C [Fd-3m], Se on C's site, charge +1, spin 1/2, about Cs symmetry, nucleus: C with 3 C at 1.49 to 1.54 Å and 1 Se at 1.80 Å, 1.8 Å from the atom with the most spin, mean of 2 alike by r²SCAN on HSE06 geometries (remark: in a test radical the isotropic part was over 25% off the all-electron value) -> isotropic ¹³C hyperfine coupling a 97.9 MHz, axial ¹³C hyperfine coupling b (A∥ = a + 2b) 16.3 MHz
3C-SiC [F-43m], C on Si's site next to O on C's site, 3C polytype, charge +1, spin 1/2, about C3v symmetry, nucleus: C with 1 C at 1.56 Å and 3 Si at 1.92 to 1.94 Å, 1.56 Å from the atom with the most spin, mean of 3 alike by DD-PBE0 on HSE06 geometries -> isotropic ¹³C hyperfine coupling a -12.8 MHz, axial ¹³C hyperfine coupling b (A∥ = a + 2b) 1.37 MHz, net spin on the atom (in its Voronoi cell) 0.015 electrons